DFT results

When SrYCuS3 (space group Cmcm) is calculated with SCAN, the calculated smallest direct gap is 1.750 eV.